Computed values

At the r2SCAN molecular dynamics level, the recoil ejection of O from the surface of reconstructed F-terminated a-HfO2 surface (O atom 2.49 Å below the topmost atom, with 2 O-Hf bonds to the surface, 13.32 eV recoil along the outward surface normal, 1.19 nm² cell, 0 K, single trajectory) (remark: a learned potential made the glass) shows an outward z-displacement of O at time 4.33 fs of 0.54 Å, an outward z-displacement of O at time 9.06 fs of 1.07 Å, an outward z-displacement of O at time 13.57 fs of 1.51 Å, an outward z-displacement of O at time 20.06 fs of 2.04 Å, an outward z-displacement of O at time 27.84 fs of 2.57 Å and an outward z-displacement of O at time 35.35 fs of 3.01 Å.